Within HSE06 on r²SCAN geometries, an In atom (bonded to 5 O; 2.65 Å from the defect) at interstitial H (charge -1; as a hydroxyl; nearest metals Zn at 2.4 Å, Ga at 2.5 Å, In at 2.6 Å, In at 2.7 Å and Zn at 3.0 Å) in amorphous InGaZnO4 generated with a cooling rate of 3 K/ps (remark: such values missed their lab check, which had only other elements; a learned potential made the glass; it may ionize in a larger cell; metals trap two of the electrons, and in HSE06 such forms are almost never as stable as charge +1; includes a lasting rearrangement of the glass; the sign means little, as η is near 1) is found to have a ¹¹⁵In C_Q of -227 MHz.